Calculated properties

cubic zinc-blende GaN with 4.17% of the cations substituted by Gd, stress-free, one quasi-random Ga46Gd2N48 cell by LDA (remark: not checked against measurements) → lattice constant a 4.489 Å